First-principles data

## orthorhombic Ir6Zn5Ge (iridium zinc germanide) (Cmmm, #65)
r2SCAN results
cell parameter a: 4.250 Å
unit cell dimension b: 12.75 Å
c-axis lattice parameter: 6.009 Å
ρ_calc: 15.84 g/cc
mean nearest-neighbour (NN) spacing: 2.573 Å
minimum distance between any two atoms: 2.558 Å

## orthorhombic Ba3O (barium oxide) (Cmme, #67)
HSE06 results
calculated band gap: 0.00 eV

## monoclinic CdZnIn4O8 (cadmium zinc indium oxide) (C2/m, #12)
HLE16 results
calculated widest gap in the density of states around EF: 1.581 eV
calculated highest occupied to lowest unoccupied eigenvalue gap: 1.581 eV

## tetragonal Mg2CuAl intermetallic (P4mm, #99)
PBEsol results
electronic DOS in a window of about ±0.2 eV centered on the Fermi energy: 0.350 states/eV per atom
Fermi-surface average of vF: 9.936 10⁵ m/s
Hill shear modulus: 27.32 GPa
Hill-averaged Young's modulus: 71.27 GPa
elastic stiffness c11: 100.5 GPa
elastic stiffness c12: 34.85 GPa